Computed values

We ran HSE06 on N substituting for O (N_O) in MgO (charge +2, spin 1/2, about C2v symmetry, nucleus: Mg with 5 O at 2.01 to 2.11 Å and 1 N at 2.33 Å, 2.33 Å from the atom with the most spin, mean of 2 alike) (remark: this charge is never the stable one; the isotropic part lacks core polarization) and found that its ²⁵Mg isotropic hyperfine coupling constant is -0.70 MHz and its ²⁵Mg axial hyperfine parameter b (A∥ = a + 2b) is -1.00 MHz.

When the N–Mg complex (N_O–Mg_Si) in α-quartz SiO2 (charge 0, spin 1/2, about C1 symmetry, nucleus: Mg with 3 O at 1.84 to 2.30 Å and 1 N at 2.10 Å, part of the defect, 2.1 Å from the atom with the most spin) is calculated with DD-PBE0 on HSE06 geometries (remark: the isotropic part lacks core polarization), the ²⁵Mg isotropic hyperfine coupling constant is 2.74 MHz and the ²⁵Mg axial hyperfine parameter b (A∥ = a + 2b) is -0.34 MHz.

When the vacancy–Mg complex (V_O–Mg_Al) in α-Al2O3 (charge 0, spin 1/2, about C1 symmetry, nucleus: Mg with 5 O at 1.94 to 2.08 Å, part of the defect, 3.28 Å from the atom with the most spin) is calculated with PBEsol on HSE06 geometries (remark: the isotropic part lacks core polarization), the ²⁵Mg isotropic hyperfine coupling constant is -22.5 MHz and the ²⁵Mg axial hyperfine parameter b (A∥ = a + 2b) is -2.05 MHz.

We ran DD-PBE0 on HSE06 geometries on the vacancy–Mg complex (V_Si–Mg_Si) in 4H-SiC (4H polytype, charge +1, spin 3/2, on the quasi-cubic site of Si and the quasi-cubic site of Si, about C1 symmetry, nucleus: Mg with 4 C at 2.10 to 2.49 Å, part of the defect, 3.6 Å from the atom with the most spin) (remark: a state with opposed spins is lower; the ground state is unsure; the isotropic part lacks core polarization) and found that its ²⁵Mg isotropic hyperfine coupling constant is 2.88 MHz and its ²⁵Mg axial hyperfine parameter b (A∥ = a + 2b) is -0.97 MHz.

We ran PBEsol on HSE06 geometries on the N–Mg complex (N_O–Mg_Hf) in monoclinic HfO2 (charge +2, spin 1/2, on the O site with 3 Hf at a mean 2.08 Å, about C1 symmetry, nucleus: Mg with 4 O at 1.93 to 2.02 Å and 1 N at 2.03 Å, part of the defect, 2.03 Å from the atom with the most spin) (remark: the isotropic part lacks core polarization) and found that its ²⁵Mg isotropic hyperfine coupling constant is -13.0 MHz and its ²⁵Mg axial hyperfine parameter b (A∥ = a + 2b) is -1.50 MHz.

We ran HSE06 on the vacancy–Mg complex (V_N–Mg_Si) in beta-Si3N4 in No. 176 (charge 0, spin 1/2, on the N site with 3 Si at a mean 1.73 Å, about Cs symmetry, nucleus: Mg with 3 N at 1.93 to 1.94 Å, part of the defect, 3.2 Å from the atom with the most spin) (remark: this charge is never the stable one; the isotropic part lacks core polarization) and found that its ²⁵Mg isotropic hyperfine coupling constant is -9.19 MHz and its ²⁵Mg axial hyperfine parameter b (A∥ = a + 2b) is -1.57 MHz.

When Mg substituting for In (Mg_In) in bixbyite In2O3 in No. 206 (charge 0, spin 1/2, on the In site with 6 O at a mean 2.19 Å, about C2 symmetry, nucleus: Mg with 6 O at 2.09 to 2.17 Å, part of the defect, 2.09 Å from the atom with the most spin) is calculated with DD-PBE0 on HSE06 geometries (remark: a lower, rearranged state exists; the isotropic part lacks core polarization), the ²⁵Mg isotropic hyperfine coupling constant is 4.63 MHz and the ²⁵Mg axial hyperfine parameter b (A∥ = a + 2b) is 0.15 MHz.